Task: estimate the rev-vdW-DF2 result for the reaction H2O2* → 2 OH* on Mo(110) precovered with 4.5 N(CH3)2 per nm² (1.12 nm² cell) (remark: not checked against measurements).
Answer: reaction energy with each species adsorbed separately -5.17 eV

Task: estimate the RPBE//rev-vdW-DF2 result for the reaction H2* + I* → HI* + H* on Al/Cu-terminated θ-CuAl2(101) (remark: not checked against measurements).
Answer: reaction energy with each species adsorbed separately 1.26 eV

Task: estimate the r2SCAN+rVV10//rev-vdW-DF2 result for CH3CH2OH(ad) → CH2CH2OH(ad) + H(ad) on EtCp/Rh(111) (EtCp precoverage 1.9 × 10¹⁴ cm⁻²) (slab cell with a surface area of 1.57 nm²) (remark: not checked against measurements; the slab's lower magnetic state isn't used).
Answer: reaction energy with each species adsorbed separately -0.16 eV

Task: estimate the rev-vdW-DF2 result for SiH3CH3(ads) → CH3(ads) + SiH3(ads) on the Si-terminated (111) surface of CoSi2 at a PF3 precoverage of 1.8 nm⁻² (slab cell with a surface area of 1.12 nm²) (remark: not checked against measurements).
Answer: reaction energy with each species adsorbed separately -0.60 eV

Task: estimate the RPBE//rev-vdW-DF2 result for the reaction Hf(CpH)Cl2* → HfCl2* + CpH* on Hf/N-terminated HfN(100) (remark: this method puts whole depositions too far uphill).
Answer: reaction energy with each species adsorbed separately 0.61 eV

Q: What does RPBE//rev-vdW-DF2 give for AlH(CH3)Cl* → Al(CH3)Cl* + H* on the Al-terminated Ni2Al3(10-11) surface (remark: this method puts whole depositions too far uphill)?
A: The reaction energy with each species adsorbed separately is 0.22 eV.

Q: What does optB88-vdW//rev-vdW-DF2 give for the reaction Cu(hfac)(vtms)* → Cu(CF3C(O)CC(CF3)O)(vtms)* + H* on Al/Cu-terminated η2-CuAl(001) (axes b < c < a) (hfac: hexafluoroacetylacetonate, vtms: vinyltrimethylsilane, SiC5H12) (remark: this method puts whole depositions too far uphill)?
A: The reaction energy with each species adsorbed separately is 1.07 eV.

Task: estimate the r2SCAN+rVV10//rev-vdW-DF2 result for SiH2I2* → SiH2I* + I* on the Ni-terminated δ-Ni2Si(100) surface (b < a < c setting) with 5.7 Cl/nm² preadsorbed (slab cell with a surface area of 1.05 nm²) (remark: not checked against measurements; an adsorbed state may be short-lived; it may split as it lands).
Answer: reaction energy with each species adsorbed separately -1.43 eV